DFT results

an unsupported (111) thin film of brookite-phase TiO2 with 4 cation layers (Miller indices referred to a 9.2 × 5.4 × 5.1 Å cell, 4 HF adsorbed per 74 Å² surface cell on each side) was studied in r2SCAN+rVV10 (remark: not checked against measurements), where its change from the bulk in the spacing between cation layers 1 and 2 (counted from the surface, mean of both faces) equals 0.1 % and its change from the bulk in the spacing between cation layers 2 and 3 (counted from the surface, mean of both faces) equals 0.1 %.
a freestanding (011)-oriented ZrO2 thin film 8 cation layers thick, cut from the ferroelectric orthorhombic Pca2_1 phase (polarization along c, NH substituted for O on both surfaces, 1 per surface per 38 Å² cell) was studied in r2SCAN+rVV10 (remark: not checked against measurements; it may have no barrier to the lower form; only metastable), where its change from the bulk in the spacing between cation layers 1 and 2 (counted from the polarization's positive face) equals -22.2 %, its change from the bulk in the spacing between cation layers 2 and 3 (counted from the polarization's positive face) equals 12.8 %, its change from the bulk in the spacing between cation layers 3 and 4 (counted from the polarization's positive face) equals -3.7 %, its change from the bulk in the spacing between cation layers 4 and 5 (counted from the polarization's positive face) equals 13.0 %, its change from the bulk in the spacing between cation layers 5 and 6 (counted from the polarization's positive face) equals -13.0 % and its change from the bulk in the spacing between cation layers 6 and 7 (counted from the polarization's positive face) equals 8.6 %.
Within r2SCAN+rVV10, a freestanding (001)-oriented Hf0.5Zr0.5O2 thin film 6 cation layers thick, cut from the ferroelectric orthorhombic Pca2_1 phase (polar axis along c, alternating Hf/Zr layers, uptake of 1 HCl per 26 Å² on each face, face polarity labels taken from the as-cut slab) (remark: not checked against measurements; the film left that phase as it relaxed, and what it became depends on the search) is found to have a change from the bulk in the spacing between cation layers 1 and 2 (counted from the polarization's positive face) of 3.1 %, a change from the bulk in the spacing between cation layers 2 and 3 (counted from the polarization's positive face) of 3.0 %, a change from the bulk in the spacing between cation layers 3 and 4 (counted from the polarization's positive face) of 2.4 %, a change from the bulk in the spacing between cation layers 4 and 5 (counted from the polarization's positive face) of 2.7 % and a change from the bulk in the spacing between cation layers 5 and 6 (counted from the polarization's positive face) of 0.6 %.
Within r2SCAN+rVV10, a free-standing HfO2 slab (parent phase: antipolar orthorhombic Pbca, orientation: (210), cation layers: 8) (Miller indices referred to a 10.0 × 5.2 × 5.0 Å cell, 6 H2O adsorbed per 73 Å² surface cell on each side) (remark: not checked against measurements) is found to have a change from the bulk in the spacing between cation layers 1 and 2 (counted from the surface, mean of both faces) of 2.5 %, a change from the bulk in the spacing between cation layers 2 and 3 (counted from the surface, mean of both faces) of -1.4 %, a change from the bulk in the spacing between cation layers 3 and 4 (counted from the surface, mean of both faces) of 1.4 % and a change from the bulk in the spacing between cation layers 4 and 5 (counted from the surface, mean of both faces) of -0.6 %.
a free-standing α-PbO2-type (Pbcn) GeO2(001) slab with 4 cation layers (Miller indices referred to a 4.3 × 5.3 × 4.8 Å cell, clean surface) was studied in r2SCAN+rVV10 (remark: this method missed its lab check), where its change from the bulk in the spacing between cation layers 1 and 2 (counted from the surface, mean of both faces) equals 0.6 % and its change from the bulk in the spacing between cation layers 2 and 3 (counted from the surface, mean of both faces) equals 1.0 %.